With LAK on r²SCAN geometries, we obtain for an O atom (bonded to 2 Ga and 1 Zn; 3.95 Å from the defect) at interstitial H (charge -1; as a hydroxyl; nearest metals Zn at 2.4 Å, Ga at 2.5 Å, In at 2.6 Å, In at 2.7 Å and Zn at 3.0 Å) in amorphous InGaZnO₄ generated with a cooling rate of 3 K/ps (remark: such values missed their lab check; a learned potential made the glass; it may ionize in a larger cell; metals trap two of the electrons, and in HSE06 such forms are almost never as stable as charge +1; includes a lasting rearrangement of the glass) an oxygen-17 quadrupolar coupling C_Q of 4.52 MHz.